{"formula": "Li7Zn", "sg": "Fm-3m", "xc": "PBEsol+SOC", "density of states within about 0.2 eV of the Fermi level [states/eV per atom]": 0.486}
{"formula": "InB3Sb2As2", "sg": "R3m", "xc": "DFT-LDA", "density of states within about 0.2 eV of the Fermi level [states/eV per atom]": 0.155}
{"formula": "BaAu2Sn2", "sg": "P21/m", "xc": "hybrid DFT (HSE06)", "remark": "doubtful", "density of states within about 0.2 eV of the Fermi level [states/eV per atom]": 0.425}
{"formula": "MoZr2Se3Te3", "sg": "Cm", "xc": "DFT (r2SCAN)", "remark": "not the ground state", "density of states within about 0.2 eV of the Fermi level [states/eV per atom]": 0.331, "spin polarisation near the Fermi level [%]": 60.38, "largest spin moment on one atom [μB]": 1.920}
{"formula": "CoNi3Cu2Sn2", "sg": "Fmmm", "xc": "AM05", "density of states within about 0.2 eV of the Fermi level [states/eV per atom]": 0.451}
{"formula": "CaLaAuZn", "sg": "F-43m", "xc": "SOGGA", "density of states within about 0.2 eV of the Fermi level [states/eV per atom]": 0.668, "mean Fermi velocity [10⁵ m/s]": 4.239, "shear modulus (Hill average) [GPa]": 25.73, "Young's modulus (Hill average) [GPa]": 67.50, "elastic constant C11 [GPa]": 86.62, "elastic constant C12 [GPa]": 46.33}
{"formula": "LaRu2Zn3", "sg": "P6/mmm", "xc": "hybrid DFT (HSE06)", "density of states within about 0.2 eV of the Fermi level [states/eV per atom]": 0.590}
{"formula": "TiOsCoGa", "sg": "F-43m", "xc": "DFT (PBEsol)", "density of states within about 0.2 eV of the Fermi level [states/eV per atom]": 0.253, "mean Fermi velocity [10⁵ m/s]": 2.186, "shear modulus (Hill average) [GPa]": 109.6, "Young's modulus (Hill average) [GPa]": 284.5, "elastic constant C11 [GPa]": 358.3, "elastic constant C12 [GPa]": 173.1}
{"formula": "HfInZn", "sg": "P4/nmm", "xc": "DFT (PBEsol)", "density of states within about 0.2 eV of the Fermi level [states/eV per atom]": 0.563, "Drude plasma energy (mean over directions) [eV]": 4.372, "Drude plasma energy (in the basal plane) [eV]": 4.639, "Drude plasma energy (along c) [eV]": 3.782, "resistivity times mean free path, ρλ (mean over directions) [10⁻¹⁶ Ω m²]": 14.80, "resistivity times mean free path, ρλ (in the basal plane) [10⁻¹⁶ Ω m²]": 13.48}
{"formula": "Ge4AsP3", "sg": "I4mm", "case": "at 6 GPa", "xc": "r²SCAN+SOC", "density of states within about 0.2 eV of the Fermi level [states/eV per atom]": 0.183}
{"formula": "HfGe2", "sg": "P6222", "case": "on the lattice of TaGe2", "xc": "DFT (r2SCAN)", "density of states within about 0.2 eV of the Fermi level [states/eV per atom]": 0.324}
{"formula": "cubic perovskite BaMoO3", "sg": "Pm-3m", "case": "uniaxial ε_[001] = +1%, ε⊥ = 0", "xc": "LDA (VWN)", "density of states within about 0.2 eV of the Fermi level [states/eV per atom]": 0.386}